{"formula": "Ga2Al2Sb3As", "sg": "Amm2", "xc": "PBE", "remark": "doubtful: the gap is so narrow that the bands may be inverted", "CBM effective mass [m_e]": 0.03}